With r2SCAN+U, we obtain for the (01-12) surface of rhombohedral iron(III) fluoride [R-3c] an ionization potential (IP) of 9.60 eV.

With r2SCAN+rVV10, we obtain for the (0001) surface of ilmenite-type TlSbO3 [R-3] an ionization potential (IP) of 5.55 eV.

With r2SCAN+rVV10, we obtain for the (102) surface of HgCd3Te4 [I-42m] an ionization potential (IP) of 5.39 eV.

Calculations on the (010) surface of magnesium diselenite [Pbcn] with r2SCAN yield an ionization potential (IP) of 6.98 eV.

Calculations on the (100) surface of Ni2GeO4 [Fd-3m] with r2SCAN yield an ionization potential (IP) of 6.51 eV.

With r2SCAN, we obtain for the (0001) surface of Rb8Ta6O19 [R-3] an ionization potential (IP) of 5.20 eV.

Calculations on the (001) surface of Ag2ZnSnS4 [I-42m] with r2SCAN+rVV10 yield an ionization potential (IP) of 5.30 eV.

With r2SCAN+rVV10, we obtain for the (0001) surface of Na2MgSn [P6_3/mmc] an ionization potential (IP) of 2.32 eV.

Calculations on the (001) surface of HgIn2Se3 [C2/m] with r2SCAN+rVV10 yield an ionization potential (IP) of 5.72 eV.

Calculations on the (100) surface of zircon-type LuVO4 [I41/amd] with r2SCAN yield an ionization potential (IP) of 7.68 eV.

Calculations on the (001) surface of Ba2Sn [Pnma] with r2SCAN+rVV10 yield an ionization potential (IP) of 2.33 eV.

With r2SCAN+rVV10, we obtain for the (010) surface of lanthanum dititanate [Cmc2_1] an ionization potential (IP) of 6.85 eV.